Computed values

r2SCAN+rVV10 run on Mg5K3Cs3F16 [I4mm] finished: shear modulus = 35 GPa, Young's modulus = 90 GPa
r2SCAN+rVV10 run on LiTlAgInSe4 [I-4] finished: volume = 27 Å³/atom
DFT (r2SCAN) run on TaTi2N3 [P63/mmc], spin-restricted finished: formation energy = -1.7 eV/atom
r2SCAN, from the Fermi surface run on Ir2Mo [Cmcm] finished: mean plasma frequency = 6.00 eV
DFT (r2SCAN) run on Ir3Sb2Te6 [R-3] finished: formation energy = -0.3 eV/atom
DFT (r2SCAN) run on Be4CaBaN4 [P4/nbm], (001)-oriented surface finished: ionization energy = 1.1 eV
r2SCAN+U run on AlFeLi2O4 [P2/m], neutral O-site vacancy finished: change of the net moment by a vacancy = 2 μB
DFT (r2SCAN) run on TiHgO3 [C2/m] finished: formation energy = -2.1 eV/atom
r2SCAN+rVV10 run on Sr3KN8 [P4/mmm] finished: shear modulus = 32 GPa, Young's modulus = 81 GPa
r2SCAN+rVV10 run on PdNbTe5 [Pnma], neutral Nb-site vacancy finished: change of the net moment by a vacancy = 0.00 μB
r2SCAN+rVV10 run on SnCa2GeTe4 [R3m] finished: density = 5.29 g/cm³, cohesive energy = 3.74 eV/atom
DFT (r2SCAN) run on W2Rb2O7 [C2/c] finished: formation energy = -2.3 eV/atom
DFT (r2SCAN) run on V2MgO4 [I41/amd] finished: density = 4.27 g/cm³, energy above competing phases = -24 meV/atom, cohesive energy = 5.97 eV/atom; vs experiment: V2MgO4 (magnesiocoulsonite, Fd-3m): density = 4.31 g/cm³
r2SCAN+rVV10 run on PdAlGeIrTe2 [P21/c] finished: volume = 20 Å³/atom
DFT (r2SCAN) run on Mg13Al16 [I-43m], (100) surface finished: work function = 4.1 eV
DFT (r2SCAN) run on Os4LaB4 [P42/n], (110)-oriented surface finished: surface energy = 2.2 J/m2